DFT results

the reaction RhCl(PF3)2* → Rh(PF3)2* + Cl* on Rh(100)
functional: harmonic transition-state theory on optB88-vdW//rev-vdW-DF2
remark: the same calculation in rev-vdW-DF2 missed its lab check on barriers; a bond is so stretched that an adsorbate may be little more than its pieces; it probably has a faster way to split
log10(k_1/s⁻¹), forward step, T = 200 °C: 9.7
log10(k_1/s⁻¹), forward step, T = 300 °C: 10.1
log10(k_1/s⁻¹), forward step, T = 400 °C: 10.4